DFT results

Compound	Space group	System	Functional	Remark	Result
bare NiSi(010), in the setting Pnma, whose b is the shortest axis	-	surface Ni atom (bonded to 4 Si, and to Cl of the adsorbate; 0.2 Å above the adsorbate-free surface's top heavy atom) beside reacted SiHCl3 (split into Cl2HSi (on Ni and Si) and Cl (on Si)), coverage 0.89 per nm²	r²SCAN ΔSCF on r²SCAN+rVV10 geometries	its lab check passed, but had no case like this; the thin slab distorts; the surface is metastable, as it has a lower form; its calibration, in a metal, may not carry over; other products may be lower	Ni 2p3/2 XPS peak position on a Fermi-referenced binding-energy scale calibrated with one measured line 852.83 eV
amorphous InGaZnO_x (In/Ga/Zn molar ratio 1/1/4)	-	O atom (bonded to 1 In, 1 Ga and 1 Zn; 2.55 Å from the defect) at an O vacancy holding two H (charge +2; as one H on metal and a hydroxyl; the missing O was bonded to 2 Ga and 1 Zn; nearest metals Ga at 1.8 Å, Zn at 1.9 Å, Ga at 2.0 Å, Ga at 3.2 Å and Ga at 3.4 Å)	r2SCAN	such values missed their lab check; a learned potential made the glass	¹⁷O QCC (C_Q) -4.41 MHz; quadrupolar asymmetry parameter η$_Q$ 0.50
(101) face of alpha-cristobalite SiO$_2$ carrying 4.9 hydroxyls per square nanometre as single silanols	-	Sn atom (in C9H27N3Sn; bonded to 3 N and C, and to O of the surface) of reacted Sn(iPr)(NMe2)3 (turned into C9H27N3Sn (with H2 from the slab, on O)), coverage 0.61 per nm²	r²SCAN ΔSCF on r²SCAN+rVV10 geometries	its lab check passed, but had no case like this; its calibration, in a metal, may not carry over; other products may be lower	Sn 3d5/2 binding energy (referenced to the vacuum level of the adsorbate-free surface, calibrated to one measured line) 492.62 eV
GaN (gallium nitride)	P6$_3$mc	wurtzite structure, in shear on (10-10) along [0001], other stresses relaxed	r2SCAN	-	shear force per unit deformed area at 1.4% shear strain 1.34 GPa; shear force per unit deformed area at 3.5% shear strain 3.38 GPa; shear force per unit deformed area at 7% shear strain 6.75 GPa; shear force per unit deformed area at 10.5% shear strain 10.1 GPa; shear force per unit deformed area at 14% shear strain 13.4 GPa; shear force per unit deformed area at 17.5% shear strain 16.5 GPa
zinc-blende SiGe	F-43m	P on Si's site next to interstitial H, an ordered alloy, charge 0, atom: P with 1 H at 1.49 Å and 4 Ge at 2.38 to 2.73 Å, part of the defect	r²SCAN ΔSCF	such values missed their lab check, which had only other elements; one k-point can split like atoms by about 0.3 eV	P 2p binding energy minus that of phosphorus substituting for germanium in charge state +1 -0.55 eV; P 2p BE shift due to initial-state effects, relative to the P-on-Ge defect at q = +1 -0.53 eV; final-state contribution to the P 2p core-level shift relative to P on the Ge site in charge state +1 -0.02 eV
YAG garnet	-	P$_{\mathrm{O}}$	G₀W₀@r²SCAN + r²SCAN relaxation energies	an unsure finite-size correction; the host's gap may be too narrow; not converged with the cell's size; not checked against measurements	E(5+/3+) - E$_{VBM}$ 2.93 eV; E(3+/1+) - E$_{VBM}$ 3.51 eV
single gas-phase pair of neutral Cr and Tc atoms	-	lowest electronic state found	scalar-relativistic r²SCAN	-	highest occupied molecular orbital (HOMO) energy at r = 0.25 Å -4.43 eV; highest occupied molecular orbital (HOMO) energy at r = 0.3 Å -6.36 eV; highest occupied molecular orbital (HOMO) energy at r = 0.35 Å -6.51 eV; highest occupied molecular orbital (HOMO) energy at r = 0.4 Å -5.47 eV; highest occupied molecular orbital (HOMO) energy at r = 0.45 Å -3.98 eV; highest occupied molecular orbital (HOMO) energy at r = 0.5 Å -3.24 eV
vacuum-separated ZrO$_2$ (011) slab containing 8 cation planes and constructed from the non-centrosymmetric orthorhombic structure (space group Pca2_1)	-	polar axis c, with 1 H2O taken up on each face and 1 × (H⁺ taken off on the positive face and H⁺ added on the negative face) per 38 Å² cell	one-shot HSE06 on r²SCAN+rVV10 orbitals and geometries	not checked against measurements	surface energy σ (mean of both faces, relative to the crystal and free H2O at 0 K) 0.75 J m⁻²; relative energy ΔE taking the bulk m-phase (P21/c) and isolated H$_2$O at 0 K as zero 283.3 meV per cation; ΔE$_{bulk}$ of the parent phase relative to the m-phase (P21/c) 62.4 meV per cation